Computed values

With DFT-r2SCAN, we obtain for interstitial As at the Frank partial of interstitial type in Si in Fd-3m (Burgers vector 1/3⟨111⟩, line along ⟨110⟩, fault plane (111), core structure: 5/7 ring, with every atom fourfold, one defect per 15.4 Å of line) (remark: not checked against measurements) a charge transition level ε(+3/0) in the bulk, relative to the VBM of 0.16 eV and a charge transition level ε(0/-1) in the bulk, relative to the VBM of 0.51 eV.